* VMnRuZn [F4̄3m], Mo_Ru, 1-in-8 replacement: DFT (r2SCAN) (remark: doubtful) DOS within ~0.4 eV of EF 0.599 states/eV per atom, spin polarization near the Fermi level -39.68 %, total spin moment per cell 18.32 μ_B, maximum local spin moment 3.481 μ_B
* V₂FeGa [Ama2], v_V (q = 0) (site 2 of 2), 32 atoms/cell: SOGGA11 DOS within ~0.4 eV of EF 0.910 states/eV per atom
* TiCo2Al3 [P4/mmm], Zn substituting for Al (8-fold site), 1 in 12: hybrid DFT (HSE06) DOS within ~0.4 eV of EF 0.352 states/eV per atom
* Ga₈N [I4/mmm]: DFT (PBEsol) DOS within ~0.4 eV of EF 0.361 states/eV per atom